Computed values

C$_3$IN [P2$_1$/m] was studied in DFT (r2SCAN) (remark: doubtful), where its hole mass (harmonic mean over directions) equals 1.857 m_e.
BeGePSb [Cc] was studied in PET-MAD-S 1.6 (machine-learned potential) (remark: without LO-TO splitting), where its top optical phonon equals 584 cm⁻¹.
HfVSe$_2$Te$_2$ [P3m1] (at a pressure of 1.5 GPa) was studied in rev-vdW-DF2, where its net moment equals 0.19 μB per atom.
SrPd$_2$Si$_2$ [P4/nmm] was studied in DFT-PBEsol, where its energy of formation equals -0.78 eV per atom.
Ti$_3$Ir$_2$NiAl$_2$Si [Amm2] was studied in SevenNet-l3i5 (machine-learned potential), where its energy of formation equals -0.86 eV per atom.
Within DFT (LDA), HfZrSe2Te2 [P-3m1] is found to have a density of states within about 0.2 eV of the Fermi level of 0.275 states/eV per atom.
Within hybrid DFT (HSE06), Mg6SnSiO2 [P4/mmm] is found to have a density of states within about 0.2 eV of the Fermi level of 0.044 states/eV per atom.
Mg3Y3RhAgCu [P-6] was studied in PET-MAD-S 1.6 (machine-learned potential), where its shear modulus (Hill average) equals 23.06 GPa, its Young's modulus (Hill average) equals 61.02 GPa, its elastic constant C11 equals 80.62 GPa, its elastic constant C12 equals 36.91 GPa, its elastic constant C13 equals 52.15 GPa and its elastic constant C33 equals 75.62 GPa.
Within BLYP, Ge2S5 [C2/m] (remark: doubtful: it includes the strain energy of another functional's geometry) is found to have an energy of formation of 0.11 eV per atom.
MgSnSSe [P6$_3$mc] was studied in r2SCAN+rVV10, where its median energy of the optical transitions equals 4.641 eV.
CrFe$_3$ [P6$_3$/mmc] was studied in MACE-MPA-0 (machine-learned potential), where its volume equals 10.9 Å³ per atom.
Rb$_2$WClI$_2$Br$_3$ [Fmm2] (+1% axial strain in the [100] direction) was studied in DFT-PBEsol, where its density of states within about 0.2 eV of the Fermi level equals 1.107 states/eV per atom, its energy relative to the unstrained cell equals 0.158 meV/atom and its uniaxial stress, positive in tension equals 0.130 GPa.